Simulation summary

BP doped to 10^19.05 cm⁻³ with beryllium and grown at 1100 °C with the anion chemical potential a fraction 0.2 of the way from the anion-poor to the anion-rich limit; VASP (PBEsol); log₁₀(p/cm⁻³) 18.97; acceptor ionization energy EA 0.0710 eV; log10 dopant solubility [cm^-3] 19.73; dopant supersaturation -0.306 eV
WS₂ grown in a hydrogen ambient (10^0 bar, 1100 °C, anion share 0.35) with Nb at a doping level of 10^20.7 cm⁻³; VASP (PBEsol) (remark: hydrogen from H2 or its compound with the anion, whichever gives it the lower chemical potential); log₁₀(p/cm⁻³) 20.70; dopant supersaturation 0.0172 eV